MACE-MPA-0 (machine-learned potential) gives PtIrSi [F-43m] (remark: without LO-TO splitting) a highest optical phonon frequency at Γ of 183 1/cm. GFN1-xTB (tight binding) predicts that W$_{2}$Mo$_{2}$SSe$_{7}$ [Cm] has a directionally averaged hole effective mass (harmonic mean) of 0.675 mₑ. PBE0@PBE predicts that Cs$_{2}$Pb$_{2}$ClBr$_{5}$ [Fmm2] (-0.8% isotropic strain within the (010) plane) has a calculated direct band gap of 2.981 eV. PET-OMAD-S (machine-learned potential) gives TiMo$_{3}$CN$_{3}$ [P3m1] an E$_{form}$ of -0.81 eV/atom. DFT (PBEsol) predicts that Pb3Zn3STe5 [P3m1] has an E$_{form}$ of -0.26 eV/atom. MACE-MPA-0 (machine-learned potential) gives WMoO$_{4}$ [P-42$_{1}$m] (remark: doubtful: it relaxed to a cell whose proportions differ from the given one's by over 8%) a lowest optical-branch frequency at the BZ center (negative for an imaginary mode) of 126.8 1/cm. DFT (LDA) gives TiNiSi$_{4}$ [P4/mmm] an E$_{form}$ of -0.45 eV/atom. DFT (PBEsol) gives Ga$_{4}$Al$_{2}$N$_{3}$As$_{3}$ [P3m1] (-2% isotropic strain within the (0001) plane) a mean density of states in a window of roughly ±0.4 eV centred on E$_{F}$ of 0.122 states/eV per atom, an energy relative to the unstrained structure of 7.389 meV atom⁻¹ and a mean biaxial stress (tension positive) of -3.506 GPa. PET-MAD-S 1.6 (machine-learned potential) gives AuSbS2 [P3m1] (remark: without LO-TO splitting) a highest optical phonon frequency at Γ of 355 1/cm. PBE+U predicts that tetragonal BaTiO3 [P4mm] (+0.8% biaxial strain in the (100) plane) (remark: doubtful) has an energy relative to the unstrained structure of 1.430 meV atom⁻¹ and a mean biaxial stress (tension positive) of 2.172 GPa. DFT (r2SCAN) predicts that CuAu-type CuInSe$_{2}$ has a cell length a of 4.126 Å, a cell length c of 5.778 Å, a mass per unit volume of 5.676 g/cc and a mean NN distance of 2.474 Å. When CuInSe2 (chalcopyrite, I-42d) is measured, the density is 5.65 g/cm³. PET-MAD-S 1.6 (machine-learned potential) predicts that B2 LuAu [Pm-3m] (in the unit cell of YAu) has a Hill-averaged shear modulus G$_{H}$ of 27.03 GPa, an E$_{Hill}$ of 71.81 GPa, an elastic stiffness coefficient c$_{11}$ of 109.8 GPa, an elastic stiffness coefficient c$_{12}$ of 49.65 GPa, an elastic stiffness coefficient c$_{44}$ of 25.17 GPa and a VRH Poisson's ratio of 0.328. DFT (LDA) predicts that CuPt-ordered InGaSb$_{2}$ [R3m] (at 1 GPa) has a lowest optical-branch frequency at the BZ center (negative for an imaginary mode) of 34.35 1/cm. DFT (PBEsol) predicts that TaNbP$_{2}$ [Imm2] has a lowest optical-branch frequency at the BZ center (negative for an imaginary mode) of 159.0 1/cm. DFT (r2SCAN) gives Fe$_{2}$NiV$_{6}$O$_{18}$ [P-1] a magnetic moment of 0.37 μ_B/atom. rigid-ion Morse (force field) predicts that SnSi$_{3}$O$_{8}$ [Cmmm] (+1% isotropic strain within the (001) plane) has an energy relative to the unstrained structure of 2.541 meV atom⁻¹ and a mean biaxial stress (tension positive) of 4.330 GPa.